r2SCAN+D3(BJ) run on Mo4SSe7 (P3m1), neutral Se vacancy (site 1 of 7), 36-atom cell, from the pure elements finished: formation energy E_f = 3.1 eV
SCAN run on Cs2AgAuI3Cl3 (Fmm2) finished: computed bandgap = 1.1 eV
DFT (PBE) run on AuCu3 (R-3m) finished: N(E) within ~0.2 eV of E_F = 0.290 states/eV per atom, avg. Fermi velocity v_F = 11.07 10⁵ m/s
DFT (PBE) run on Cs3RbSe6 (Cm) finished: computed bandgap = 0.7 eV
revPBE run on GeSiO4 (P-421m), (100) surface, 8.7 Å film finished: computed bandgap = 2.8 eV
DFT (PBE) run on GeSi3C3Sn (P3m1), neutral tin interstitial, 32-atom supercell, elemental reference states finished: formation energy E_f = 3.9 eV
DFT (r2SCAN) run on Cd3Hg3S2Se4 (P3m1), phosphorus-on-selenium substitution (site 2 of 4), 1-in-12 replacement finished: energy of substitution = 1.5 eV
PET-OMat-S (machine-learned potential) run on CuAl2-type CrSb2 (I4/mcm), neutral antimony on the chromium site, 24-atom simulation cell, Cr-rich chemical potentials finished: formation energy E_f = 1.9 eV